{"compound": "hexagonal magnesium telluride", "space_group": "P6_3mc", "method": "DFT-PBEsol", "low-frequency dielectric constant": 7.9, "expt.": "MgTe (β, wurtzite, P63mc): static permittivity 6.1"}
{"compound": "tetragonal lanthanum oxytelluride", "space_group": "I4/mmm", "method": "DFT-PBE", "remark": "doubtful", "low-frequency dielectric constant": 24.0}
{"compound": "trigonal ordered Ge0.5Si0.5C", "space_group": "P3m1", "method": "DFT-PBEsol", "low-frequency dielectric constant": 10.8}
{"compound": "zircon-type lutetium orthophosphate", "space_group": "I4_1/amd", "method": "DFT-PBEsol", "low-frequency dielectric constant": 9.0}
{"compound": "SnO2", "space_group": "P3221", "method": "DFT-PBEsol", "low-frequency dielectric constant": 8.5, "expt.": "SnO2 (P42/mnm): static permittivity 12.6"}
{"compound": "diamond (carbon)", "system": "+3% biaxial strain in the (001) plane, other dimensions held", "method": "DFT-PBEsol", "low-frequency dielectric constant": 6.0, "expt.": "C (diamond, Fd-3m): static permittivity 5.5 (undoped)"}
{"compound": "w-BN", "space_group": "P63mc", "system": "at 4 GPa", "method": "DFT-PBE", "low-frequency dielectric constant": 6.8, "expt.": "BN (phase not stated) at ambient pressure: static permittivity 7.1 (298 K, from infrared measurement)"}
{"compound": "antifluorite dilithium telluride", "system": "-3% uniaxial strain along [001]", "method": "DFT-PBEsol", "low-frequency dielectric constant": 8.3}
{"compound": "Li2TiMoO6", "space_group": "R3", "system": "on the lattice of Li2HfMoO6", "method": "DFT-PBE", "low-frequency dielectric constant": 30.9}
{"compound": "zinc(II) selenide", "system": "+3% biaxial strain in the (111) plane, other dimensions held", "method": "DFT-PBE", "remark": "doubtful", "low-frequency dielectric constant": 12.1, "expt.": "unstrained ZnSe (F-43m): static permittivity 9.2 (300 K)"}
{"compound": "cubic tricesium hexafluoroaluminate", "system": "-1% uniaxial strain along [110]", "method": "DFT-PBEsol", "low-frequency dielectric constant": 12.1}
{"compound": "anatase titania", "system": "+0.5% uniaxial strain along [110]", "method": "DFT-PBE", "low-frequency dielectric constant": 61.9, "expt.": "unstrained TiO2 (anatase, I41/amd): static permittivity 31 (298 K, at 1 MHz)"}